We ran DFT-LDA on CaBe2Ge2 (P4/nmm) and found that its energy of formation is -0.35 eV per atom.
We ran rev-vdW-DF2 on SnW3S7Se (P3m1) and found that its energy of formation is -0.65 eV per atom.
When TiMoRu2N2 (P4mm) is calculated with DFT-LDA, the energy of formation is -0.08 eV per atom.
We ran SevenNet-0 (machine-learned potential) on BaZrO2 (R3m) and found that its energy of formation is -2.38 eV per atom.
When VTi3Si3Ge (Pm) is calculated with DFT (PBE) (remark: doubtful: it includes the strain energy of another functional's geometry), the energy of formation is -0.43 eV per atom.
We ran MACE-MPA-0 (machine-learned potential) on TiSnAs2Se2 (Imm2) and found that its energy of formation is -0.43 eV per atom.
We ran MS2 on GeSiC2 (R3m) (remark: doubtful: it includes the strain energy of another functional's geometry) and found that its energy of formation is 0.31 eV per atom.
We ran MACE-MPA-0 (machine-learned potential) on SnGe3Si2N8 (Pm) and found that its energy of formation is -0.38 eV per atom.
We ran DFT (PBE) on Ge2S3Se (P3m1) (remark: doubtful: it includes the strain energy of another functional's geometry) and found that its energy of formation is -0.15 eV per atom.
We ran r2SCAN meta-GGA on Zr4C3N (Pm-3m) and found that its energy of formation is -1.35 eV per atom.
We ran rSCAN on Pb7SiC8 (P3m1) (remark: doubtful: it includes the strain energy of another functional's geometry) and found that its energy of formation is 1.38 eV per atom.
When Hf2N2ClBr (Pmm2) is calculated with PET-OMat-S+D3(BJ) (machine-learned potential), the energy of formation is -1.99 eV per atom.